PBEsol gives Cs4Na2Li2TeSe3 in Fmm2 a longitudinal sound speed in the polycrystalline material of 2.776 km s⁻¹, a S-wave velocity of the polycrystalline material of 1.516 km s⁻¹ and a ΘD (elastic) of 158.4 K.
PET-OMAD-S (machine-learned potential) gives SrMgIn2 in #225 a longitudinal sound speed in the polycrystalline material of 3.102 km s⁻¹, a S-wave velocity of the polycrystalline material of 1.502 km s⁻¹ and a ΘD (elastic) of 169.0 K.
PBEsol gives Be2Zn2Te3Se in #5 a longitudinal sound speed in the polycrystalline material of 4.351 km s⁻¹, a S-wave velocity of the polycrystalline material of 2.469 km s⁻¹ and a ΘD (elastic) of 285.9 K.
PET-OMat-S+D3(BJ) (machine-learned potential) predicts that CsKTe in #216 has a longitudinal sound speed in the polycrystalline material of 2.374 km s⁻¹, a S-wave velocity of the polycrystalline material of 1.140 km s⁻¹ and a ΘD (elastic) of 102.5 K.